Computed values

formula  symmetry  system  functional  remark  result
SiCl2I adsorbed on the Si-terminated TaSi2(10-12) surface  -  -  rev-vdW-DF2  this method missed its lab check  formation energy with HCl(g), SiH4(g), HI(g) and H2(g) as reference species -3.49 eV
reduced-density amorphous InGaZnO4 (ρ = 5.53 g cm⁻³)  -  O atom (bonded to 3 In and 1 Zn at 2.04 to 2.28 Å), defect-free, quenched sample 4  HSE06 on r2SCAN geometries  such values missed their lab check; a learned potential made the glass  ¹⁷O quadrupole coupling constant (C_Q) 3.64 MHz
diamond-cubic germanium  -  substitutional Er dopant  r2SCAN with HSE06 band edges  a charge may not be stable; a further charge may be stable; this method missed its lab check  most positive thermodynamically stable charge state 1 e; minimum stable charge q_min -1 e
gaseous RhH(C2H4)(SiH3)(acac)  -  acac: acetylacetonate  ωB97X-D3(BJ)  -  dipole moment μ 2.56 D
quartz (silica)  P3221  K interstitial, net spin 0 μB at charge +1 and 1 μB at charge 0  r2SCAN meta-GGA  one charge is never the lowest (negative U); this method missed its lab check  E(+1/0) - E_VBM 6.51 eV; E_CBM - E(+1/0) 0.09 eV
gas-phase dissociative electron attachment e⁻ + BF3(py) → BF2(py)⁻ + F  -  py: pyridine  ωB97M-V//ωB97X-D3(BJ)  not checked against measurements  thermochemical threshold at 0 K 5.30 eV
N2 on clean monoclinic HfO2(-111)  -  coverage 0.76 per nm², intact  RPBE-D3//r2SCAN+rVV10  -  adsorbate binding energy Eb (more negative = stronger binding) -0.23 eV
4H-silicon carbide  P63mc  Fe interstitial, net spin 2 μB at charge 0 and 1 μB at charge -1  HSE06 hybrid DFT  such values missed their lab check  free-to-bound emission linewidth at 0 K (hole capture in charge state -1) 0.34 eV
O vacancy with added N near the amorphous Al2O3/amorphous In3GaZn2O8 interface  -  0.4 Å into the amorphous Al2O3 from interface 1  r2SCAN meta-GGA  one site in one model; a lower structure may be missing; not checked against measurements  E_reaction (passivation, N2 reservoir) at EF = E_midgap of amorphous In3GaZn2O8, negative for exothermic 3.88 eV; passivation reaction energy with NH3 as source and 3/2 H2 as by-product, EF at mid-gap of amorphous In3GaZn2O8 (negative if exothermic) 4.87 eV
adsorbate-free Cu(111)  -  C atom (bonded to H and 2 C; one of 4 alike) of intact adsorbed benzotriazole, coverage 1.14 per nm²  r2SCAN on r2SCAN+rVV10 geometries  -  ground-state Bader charge of C 0.07 e; q_Bader(C) with the core hole (hole charge included) -1.27 e; number of electrons gained by the adsorbate on core-hole formation from Bader analysis, which overestimates the charge transfer 0.93; range of initial-state C 1s core-level shifts among like atoms (max − min) 0.28 eV
cluster of 6 Au atoms on Ru(0001)  -  lowest form found, unreacted with the surface  r2SCAN+rVV10  this method missed its lab check; a larger cell may hold a lower, longer shape; the program warned about an electronic state  −E_form per atom of the adsorbed cluster, relative to isolated adatoms (positive = stable) 0.18 eV; single-atom removal energy, referenced to an isolated adatom on the surface 0.29 eV; excess energy per atom relative to the bulk metal -0.11 eV; per-atom atomization energy of the supported cluster, to free atoms and the bare surface 3.93 eV; reaction energy for dissociation into adsorbed fragments of 4 and 2 atoms 0.47 eV; reaction energy for dissociation into adsorbed fragments of 3 and 3 atoms 0.38 eV
Mo(CH2CHCH2)4 + O2 + NH3 thermal ALD of Mo on an Mo(110) substrate, reactants dosed in the order listed  -  doses: 10 Pa for 2 s then 100 Pa for 10 s then 100 Pa for 10 s, with 5 s purges  a mean-field microkinetic model on RPBE//rev-vdW-DF2 (worse than guessing on published processes)  this model missed its lab check; the precursor already loosens a ligand as it lands; the model has no sink for the precursor's carbon, so any that stays limits growth; saturation is unsure, as dense layers rebuild the surface; self-limited growth  net Mo GPC at 400 °C 0.92 atoms/nm²
wurtzite AlN with Zn on 25% of the cation sites and Zr on 25% of the cation sites  -  stress-free, one quasi-random Al24Zn12Zr12N48 cell, lowest unconstrained path found for polarization reversal in 48 formula units  r2SCAN+rVV10  -  transition-state volume per cation 24.09 Å³; axial ratio c/a of the saddle-point configuration 1.542; calculated electronic band gap (at the transition state) 2.0 eV
solid Ga2(C11H24Te2)Cl6 (C11H24Te2 has SMILES CC(C)(C)[Te]CCC[Te]C(C)(C)C)  -  molecular crystal, space group P-1, 2 formula units per primitive cell  r2SCAN+rVV10//rev-vdW-DF2  the same calculation in rev-vdW-DF2 missed its lab check on differences between like compounds  vibrationless sublimation energy Δ_subE at 0 K 199.0 kJ mol⁻¹; molar sublimation enthalpy Δ_subH_m(298 K) 193.5 kJ mol⁻¹
β-Si3N4(0001) with 6.0 OH and 6.0 NH per nm²  -  reaction O-H* + RuCpEt(CO)2 → O-RuEt(CO)2* + CpH (RuCpEt(CO)2 = dicarbonyl(cyclopentadienyl)(ethyl)ruthenium), 1.50 nm² cell, gas at 10 Pa  transition-state theory on ωB97M-V//r2SCAN+rVV10  r2SCAN+rVV10 missed its lab check on sticking probabilities; the slab has a lower form; with estimated vibrations  log10 k_fwd (k_fwd in s⁻¹, adsorbed reactant) at 250 °C -5.4
polar orthorhombic (Pca21) Hf0.5Zr0.5O2 with Ge on 6.25% of the cation sites  -  (111) film at -1% biaxial strain, one quasi-random Hf15Zr15Ge2O64 cell, uniform polarization reversal with the polar and spacer layers swapping roles  HSE06 on r2SCAN+rVV10 geometries  -  calculated electronic band gap (at the transition state) 5.8 eV
gas-phase dissociative ionization e⁻ + SiMe(OMe)2 → SiMe(OMe)⁺ + OCH3 + 2 e⁻  -  -  r2SCAN-D4//ωB97X-D3(BJ)  not checked against measurements  thermochemical threshold at 0 K 11.05 eV
ordered Hf0.5Zr0.5O2  Pc  substitutional La on the Hf site, polar orthorhombic phase, Hf and Zr in alternate (001) planes, charge +2, spin 3/2, about C1 symmetry, nucleus: O with 2 Hf at 2.14 to 2.19 Å, 1 O at 2.29 Å and 1 Zr at 2.31 Å, with the most spin  DD-PBE0 on HSE06 geometries  a lower, rearranged state exists; the defect's images may have set the spin's place  isotropic ¹⁷O HFCC -17.9 MHz; anisotropic ¹⁷O hyperfine coupling constant b (A∥ = a + 2b) -30.9 MHz; ¹⁷O NQCC -9.00 MHz; net unpaired spin inside the atomic Voronoi polyhedron 0.603 electrons
amorphous multicomponent oxide with In, Ga and Zn cations in a mole ratio of 1:1:4  -  Zn atom (bonded to 4 O; to 5 O without the defect; 2.56 Å from the defect) at an O vacancy holding one H (charge -1; as H on metal; the missing O was bonded to 1 Ga and 3 Zn; nearest metals Ga at 1.7 Å, Zn at 2.0 Å, Zn at 2.5 Å, Zn at 2.6 Å and Zn at 3.3 Å)  r2SCAN meta-GGA  such values missed their lab check; a learned potential made the glass; it may ionize in a larger cell; metals trap two of the electrons, and in HSE06 such forms are almost never as stable as charge +1; includes a lasting rearrangement of the glass  ⁶⁷Zn quadrupolar coupling constant C_Q 27.8 MHz; EFG asymmetry parameter η 0.66
Sn in place of one Si atom in the top plane of the Si-terminated MnP-type RhSi(011) surface  -  axes b < a < c  rev-vdW-DF2  -  Sn height above the topmost atoms of the clean surface 0.68 Å; Sn displacement from the ideal lattice site 0.68 Å; distance between Sn and the closest Rh atom 2.68 Å; distance between Sn and the closest Si atom 2.85 Å; partial charge on Sn from Bader analysis 0.51 e; maximum relaxation distance of any host atom 0.12 Å
bilayer WSe2 (0° twist, sliding from AbA BcB to AbA CaC)  -  at +1% biaxial strain, sites lettered from the bottom, anions in capitals  DFT-LDA  not checked against measurements  shear DW energy (FK model) 1.041 eV/nm; formation energy of a tensile domain wall within the FK model 1.624 eV/nm; tensile domain-wall width w from the Frenkel-Kontorova (FK) model 5.76 nm
reaction Ir(CH2CHCHCH2)* + O* → Ir* + CH2CHCHCH2O* on Ir(211)  -  -  RPBE//rev-vdW-DF2  this method puts whole depositions too far uphill  surface reaction energy ΔE, each adsorbate in its own cell 0.75 eV
gaseous RhH2Cl  -  name: chlorodihydridorhodium  CCSD(T)//ωB97X-D3(BJ)  not checked against measurements  negative-ion vertical detachment energy 3.30 eV
Si(100)-2×1:H, with a single H on every dimer atom  -  HfI4 adsorbed, 1.18 nm² cell  ωB97M-V//r2SCAN+rVV10  not checked against measurements  molecular adsorption energy (negative if bound) -0.62 eV